Computed values

Within r2SCAN+rVV10, the reaction H2S → SH* + H* (dissociative adsorption) on bare InP(110) (1.47 nm² cell) (remark: this method missed its lab check on barriers) is found to have an E_a from the adsorbed state of 0.85 eV, an E_TS relative to separated reactants of -0.04 eV and a backward reaction barrier of 1.12 eV.
The etch step (*Ge)(*Si)(*SiH)GeH + HF(g) → (*Ge)(*SiH)GeHF + *SiH (HF breaking the Ge-Si back bond) on Si0.5Ge0.5(100)-(2×1), with one H on each dimer atom (at the Ge that starts bonded to H at 1.54, Si at 2.40, Si at 2.46 and Ge at 2.44 Å, whose 2.40 Å bond breaks, 1.22 nm² cell) was studied in rev-vdW-DF2//r2SCAN+rVV10 (remark: r2SCAN+rVV10 missed its lab check on barriers; one random arrangement of the alloy), where its E_a (from the adsorbed state) equals 1.73 eV, its TS energy relative to isolated reactants equals 1.53 eV, its ΔE‡_rev equals 1.29 eV and its overall energy barrier (largest rise from any state to a later one) equals 1.73 eV.
Within r2SCAN+rVV10, the reaction H(g) + H* → H2(g) (abstraction by a radical) at a surface Si atom at a step's edge on H-terminated 4H-SiC(000-1) with bilayer steps (2.62 nm² cell) (remark: this method missed its lab check on barriers; no saddle was found) is found to have an E_a from the start of the path of 0.00 eV and an energetic span δE, max(E_j − E_i) with state j after state i, desorption included of 0.06 eV.
The reaction O-H* + SnCl4 → O-SnCl3* + HCl (first ligand exchange) on amorphous InGaZnO4 with a surface OH density of 6.9 nm⁻² (1.16 nm² cell) was studied in RPBE//r2SCAN+rVV10 (remark: r2SCAN+rVV10 missed its lab check on barriers; a higher saddle may lie on the way; no saddle was found; one patch of a glass that a learned potential made; other bonds change too), where its activation energy E_a measured from the adsorbed state equals 0.62 eV.
Within HSE06-D3(BJ)//r2SCAN+rVV10, the etch step *SnF2 + *O + HF(g) + HF(g) → *SnF2-F + *O-H + HF(g) (HF splitting its H-F bond over SnF2 and O, with a second HF as the proton's relay) on fluorinated rutile-phase SnO2(110) carrying 4.7 on-top F and 4.7 bridging F per nm² (at a site with one Sn that starts bonded to O at 2.02, O at 2.02, O at 2.03, O at 2.03, F at 2.08 and F at 2.08 Å, 1.29 nm² cell) (remark: not checked against measurements; sensitive to the slab's thickness) is found to have an E_a (from the adsorbed state) of 1.31 eV, a TS energy relative to isolated reactants of 0.54 eV, a reverse activation barrier with respect to the adsorbed final state of 0.06 eV and a maximum energy increase from any state to any later state along the reaction path, counting desorption of 1.81 eV.
The etch step (*O)3Si(OH) + HF(g) + H2O(g) → (*O)2SiF(OH) + *OH + H2O(g) (HF breaking the Si-O back bond, with H2O as the proton's relay) on α-quartz SiO2(10-10) with 7.6 vicinal silanols per nm² (1.31 nm² cell) was studied in RPBE//r2SCAN+rVV10 (remark: r2SCAN+rVV10 missed its lab check on barriers; a higher saddle may lie on the way), where its E_a (from the adsorbed state) equals 2.53 eV, its TS energy relative to isolated reactants equals 1.94 eV and its reverse activation barrier with respect to the adsorbed final state equals 0.97 eV.
The etch step (*NH)2(*O)SiF + HF(g) → (*NH)2SiF2 + *OH (HF breaking the Si-O back bond) on amorphous Si2N2O with 1.7 NH2, 3.4 OH and 3.4 NH per nm² (at the Si that starts bonded to F at 1.59, O at 1.64, N at 1.69 and N at 1.71 Å, whose 1.64 Å bond breaks, 1.18 nm² cell) was studied in HSE06-D3(BJ)//r2SCAN+rVV10 (remark: r2SCAN+rVV10 missed its lab check on barriers; a higher saddle may lie on the way; its edge-sharing tetrahedra may be unusually reactive; one patch of a glass that a learned potential made; one site of one small amorphous model; the surface is metastable, as it has a lower form), where its E_a (from the adsorbed state) equals 1.95 eV.
Within HSE06-D3(BJ)//r2SCAN+rVV10, the etch step (*Ge)SiH(OH)2 + H2O(g) → *GeH + SiH(OH)3(g) (H2O breaking the last Si-Ge back bond) on Ge(111), with one H on each top Ge atom (1.25 nm² cell) (remark: r2SCAN+rVV10 missed its lab check on barriers) is found to have an E_a (from the adsorbed state) of 1.14 eV, a TS energy relative to isolated reactants of 0.74 eV and a reverse activation barrier with respect to the adsorbed final state of 1.59 eV.
The etch step *RuO2 + *Cl → RuO2Cl(g) (the Ru is an adatom, and takes Cl from the terrace) on Ru(10-10) with 6.5 Cl per nm² on its terrace (0.92 nm² cell) was studied in RPBE//r2SCAN+rVV10 (remark: not checked against measurements; its electronic state is in doubt; r2SCAN+rVV10's magnetism here may be an artefact), where its ΔE‡ equals 0.22 eV and its reverse barrier height referenced to the adsorbed products equals 0.41 eV.
Within r2SCAN+rVV10, the reaction SiH2(NHtBu)2 → SiH2(NHtBu)* + NHtBu* (dissociative adsorption) on bare TiN(100) facet (1.16 nm² cell) (remark: this method missed its lab check on barriers; a higher saddle may lie on the way; its electronic state is in doubt; the saddle may be that of another motion) is found to have an E_a from the adsorbed state of 1.29 eV, an E_TS relative to separated reactants of -1.25 eV, a backward reaction barrier of 0.08 eV and an overall energy barrier (largest rise from any state to a later one) of 1.29 eV.
The etch step (*Si)2(*SiH)SiH + H2O(g) + H2O(g) → (*Si)2SiH(OH) + *SiH2 + H2O(g) (H2O breaking the Si-Si dimer bond, with a second H2O as the proton's relay) on Si(100)-(2×1), with one H on each dimer atom (1.18 nm² cell) was studied in rev-vdW-DF2//r2SCAN+rVV10 (remark: r2SCAN+rVV10 missed its lab check on barriers), where its E_a from the adsorbed state equals 1.16 eV and its highest overall barrier between any state and a later state, with the desorption step counted equals 1.16 eV.
The reaction O-H* + AlBr3 → O-AlBr2* + HBr (first ligand exchange) on hydroxylated m-HfO2(-111) (2.3 terminal OH nm⁻², 2.3 bridging OH nm⁻²) (1.31 nm² cell) was studied in RPBE//r2SCAN+rVV10 (remark: r2SCAN+rVV10 missed its lab check on barriers; a lower path may exist; other bonds change too; the saddle covers only part of the step; the saddle may be that of another motion), where its activation energy measured from the first image of the path equals 0.68 eV, its TS energy relative to isolated reactants equals -0.46 eV and its overall barrier height including desorption, max(E_j − E_i) over all states i and later states j equals 0.70 eV.